r²SCAN predicts that cobalt orthoborate (space group #58) (remark: the magnetic order is undecided) has a net magnetization of 0.27 μB per atom.
r2SCAN+rVV10 predicts that Mg2HgZn2Se5 (space group #36) (temperature: 300) has a phonon thermal conductivity κph in the direction where it is highest, from the Boltzmann equation with r2SCAN at room temperature of 2.68 W m-1 K-1, an average lattice thermal conductivity κL at room temperature without isotope scattering (Boltzmann transport equation, r2SCAN) of 1.95 W m-1 K-1, a four-phonon contribution to the total scattering rate of heat-carrying phonons at room temperature (BTE, r2SCAN) of 19.2 %, a Λ50 at room temperature (phonon BTE, r2SCAN) of 20.7 nm, an a-axis lattice thermal conductivity at room temperature (r2SCAN, phonon BTE) of 1.36 W m-1 K-1 and a r2SCAN lattice thermal conductivity κL in the b direction at room temperature from the phonon Boltzmann equation of 1.68 W m-1 K-1.